Ti18Pt42O (space group C2/m), no spin by r²SCAN => cell volume per atom 15.2 Å³ per atom